Calculations on rhombohedral Mo2Si3C5 (space group #160) (biaxially strained by +2% in the (0001) plane, cell otherwise fixed) with PET-OMat-S (machine-learned potential) yield a total energy per atom referenced to zero strain of 12.46 meV/atom and a mean biaxial stress (tension positive) of 8.430 GPa.

With DFT-LDA, we obtain for monoclinic Tl2PdHgCl6 (space group #12) (+4.5% shear deformation between [001] and [010]) a total energy per atom referenced to zero strain of 1.831 meV/atom and a shear stress component of 0.531 GPa.

With PET-OMat-S (machine-learned potential), we obtain for CsCl-type cobalt monosilicide (space group #221) (ε_[001] = -0.5%, uniaxial) a total energy per atom referenced to zero strain of 0.008 meV/atom and a uniaxial stress σ (positive in tension) of -0.115 GPa.

With r²SCAN, we obtain for trigonal LaYCu2S4 (space group #164) ((11-20) in-plane biaxial strain of -0.75%) a total energy per atom referenced to zero strain of 1.083 meV/atom and a mean biaxial stress (tension positive) of -0.839 GPa.

With vdW-DF-C09, we obtain for NaAg4Br5 (space group I4/mmm) (-1.6% biaxial strain in the (001) plane) a total energy per atom referenced to zero strain of 3.511 meV/atom and a mean biaxial stress (tension positive) of -1.556 GPa.

With MACE-MPA-0 (machine-learned potential), we obtain for tetragonal AgCuZnGeTe4 (space group #82) ((001) in-plane biaxial strain of -0.75%) a total energy per atom referenced to zero strain of 0.425 meV/atom and a mean biaxial stress (tension positive) of -0.301 GPa.

Calculations on rhombohedral Ba3Lu4O9 (space group #155) (+1.8% shear deformation between [11-20] and [1-100]) with GGA-PBEsol yield a total energy per atom referenced to zero strain of 0.945 meV/atom and a shear stress component of 1.059 GPa.

Calculations on alpha-bismuth selenide (+2.4% uniaxial deformation along [11-20], cell otherwise fixed) with r2SCAN+D3(BJ) yield a total energy per atom referenced to zero strain of 4.260 meV/atom and a uniaxial stress σ (positive in tension) of 1.926 GPa.